First-principles data

P1 W1 (P6̄m2), neutral vacancy on the P sublattice (V_P), 36-atom cell, W-rich / GGA-PBE / formation energy E_f: 1.81 eV
cubic ZrC, neutral vacancy on the Zr sublattice (V_Zr), 32-atom cell, Zr-rich / GGA-PBEsol (remark: doubtful: it includes the strain energy of another functional's geometry) / formation energy E_f: 9.44 eV
N3 Nb1 Ta1 V1 (P3m1), neutral Ta-on-vanadium antisite defect (Ta_V), 24-atom cell, from the pure elements / GGA-PBE / formation energy E_f: -0.19 eV
Cd1 Mg2 Te6 Zn3 (P3m1), neutral vacancy on the Zn sublattice (V_Zn) (site 1 of 3), 36-atom cell, from the pure elements / MACE-MPA-0+D3(BJ) (machine-learned potential) / formation energy E_f: 2.17 eV
Al1 Ga1 In4 N6 (P3m1), neutral Ga-on-In antisite defect (Ga_In) (site 4 of 4), 36-atom cell, from the pure elements / DFT-LDA / formation energy E_f: -1.30 eV
3R-CuInO₂, neutral vacancy on the O sublattice (V_O), 28-atom cell, from the pure elements / MACE-MPA-0 (machine-learned potential) / formation energy E_f: 4.20 eV
B4 Co1 Fe1 Ni2 (Pm), neutral Fe-on-Ni antisite defect (Fe_Ni) (site 2 of 2), 32-atom cell, from the pure elements / DFT-LDA / formation energy E_f: -0.53 eV
In3AlP3As (Pm), neutral P-on-As antisite, 32-atom cell, from the pure elements / GGA-PBE / formation energy E_f: -0.08 eV
Mo3 Re1 S4 Te4 (Pm), neutral S interstitial (Sᵢ), 24-atom cell, from the pure elements / PBE+D3(BJ) / formation energy E_f: 2.17 eV
InGa3Al2P6 (Pmm2), neutral P vacancy (site 3 of 4), 24-atom cell, from the pure elements / GGA-PBEsol / formation energy E_f: 3.51 eV
LiAsSe2 (C2/m), neutral Se vacancy (6-fold site), 32-atom cell, from the pure elements / GGA-PBE (remark: doubtful: it includes the strain energy of another functional's geometry) / formation energy E_f: 0.82 eV
Ga8 S3 Se5 (P3m1), neutral vacancy on the S sublattice (V_S) (site 1 of 3), 48-atom cell, from the pure elements / MACE-MPA-0+D3(BJ) (machine-learned potential) / formation energy E_f: 3.08 eV
PbSi3O8 (C2), neutral F interstitial, 24-atom cell, from the pure elements / GGA-PBE (remark: doubtful: it includes the strain energy of another functional's geometry) / formation energy E_f: 0.06 eV
Ge3 N8 Si3 (P6̄), neutral Si-on-Ge antisite defect (Si_Ge), 28-atom cell, from the pure elements / r²SCAN (remark: doubtful: it includes the strain energy of another functional's geometry) / formation energy E_f: -2.63 eV
HfZrTi2O8 (Pmm2), neutral Hf-on-Ti antisite (site 2 of 2), 24-atom cell, from the pure elements / SevenNet-l3i5 (machine-learned potential) / formation energy E_f: -1.50 eV
Cu2 Li2 Se1 Te1 (P4mm), neutral Te-on-Se antisite defect (Te_Se), 24-atom cell, from the pure elements / PET-OMAD-S (machine-learned potential) / formation energy E_f: 0.42 eV
B1 N1 (Fmm2), neutral vacancy on the B sublattice (V_B), 24-atom cell, B-rich / MACE-MPA-0 (machine-learned potential) (remark: doubtful: it includes the strain energy of another functional's geometry) / formation energy E_f: 7.06 eV
Ba2 O4 Ti1 (I4/mmm), neutral vacancy on the Ba sublattice (V_Ba), 35-atom cell, from the pure elements / GGA-PBE / formation energy E_f: 7.34 eV
MoW3S8 (Imm2), neutral S vacancy (site 3 of 4), 24-atom cell, from the pure elements / PBE+D3(BJ) / formation energy E_f: 3.40 eV
BaSe3 (P-421m), neutral Se interstitial, 32-atom cell, Se-rich / r²SCAN / formation energy E_f: 1.65 eV
icosahedral boron arsenide (B₆As), neutral As-on-B antisite defect (As_B) (next to 6 B), 56-atom cell, As-rich / revPBE (remark: doubtful: it includes the strain energy of another functional's geometry) / formation energy E_f: 4.77 eV
HfZrNb2O8 (Pmm2), neutral O vacancy (site 4 of 6), 24-atom cell, from the pure elements / SevenNet-l3i5 (machine-learned potential) / formation energy E_f: 4.21 eV
Al2 Ga2 In1 N5 (R3m), neutral vacancy on the N sublattice (V_N) (site 3 of 5), 30-atom cell, from the pure elements / GGA-PBEsol / formation energy E_f: 4.02 eV
TaNbS4 (P63/mmc), neutral Ta vacancy, 36-atom cell, from the pure elements / PBE+D3(BJ) / formation energy E_f: 5.60 eV
Ga4 S1 Se1 Te2 (P3m1), neutral H interstitial (Hᵢ), 32-atom cell, from the pure elements / BLYP+D3 (remark: doubtful: it includes the strain energy of another functional's geometry) / formation energy E_f: 1.30 eV
H1 Li1 S1 (Pmc2₁), neutral vacancy on the H sublattice (V_H) (site 1 of 2), 24-atom cell, from the pure elements / GGA-PBEsol / formation energy E_f: 1.72 eV
Bi3SbTe6, neutral Te vacancy (site 1 of 6) in a sheet, 20-atom cell, from the pure elements / GGA-PBE / formation energy E_f: 1.35 eV
Al1 Ga1 O3 (R3̄), neutral O interstitial (Oᵢ), 40-atom cell, from the pure elements / GGA-PBEsol / formation energy E_f: 3.14 eV
I1 K1 (Fm3̄m), neutral I interstitial (Iᵢ), 32-atom cell, K-rich / GGA-PBEsol / formation energy E_f: 4.94 eV
Mg2 O3 Zn1 (P3̄m1), neutral Mg-on-Zn antisite defect (Mg_Zn), 24-atom cell, from the pure elements / LAK (remark: doubtful: it includes the strain energy of another functional's geometry) / formation energy E_f: -2.80 eV
Ga1 Si1 Th1 (I4̄m2), neutral vacancy on the Th sublattice (V_Th) (next to 4 Ga and 8 Si), 30-atom cell, from the pure elements / GGA-PBEsol / formation energy E_f: 3.66 eV
SnZrS2Se2 (P3m1), neutral Sn-on-Se antisite (next to 3 Sn), 24-atom cell, from the pure elements / SevenNet-0+D3(BJ) (machine-learned potential) / formation energy E_f: 0.38 eV